Calculations on an O vacancy plus N close to the interface between orthorhombic-phase HfO2(100) and amorphous SiO2 (0.7 Å from interface 1, on the orthorhombic HfO2 side) with r2SCAN meta-GGA (remark: one site in one model; a metastable level in HSE06; the defect moves or rebonds away from this site; a nearby site is lower; a lower state of another sort isn't counted; includes a wider rearrangement of the stack; its depth differs with its charge; the same calculation in HSE06 missed its lab check) yield a position of the +5/+4 level above the valence-band top of orthorhombic HfO2 of 1.43 eV.